First-principles data

Formula & Space group & Case & Functional & Result \\
\hline
orthorhombic Al1 Ga1 Ni2 Pd2 Pt2 & No. 47 & 1/1 SL & DFT (PBEsol) & average distance d_avg from Al to the 12 nearest atoms 2.657 Å \\
monoclinic Al3 Si3 Ta4 & No. 10 & 1/1 SL & r2SCAN meta-GGA & average distance d_avg from Al to the 12 nearest atoms 2.804 Å; average distance d_avg from Si to the 12 nearest atoms 2.809 Å \\
monoclinic Al4 Cu1 & No. 12 & - & r2SCAN meta-GGA & average distance d_avg from Al to the 12 nearest atoms 2.776 Å \\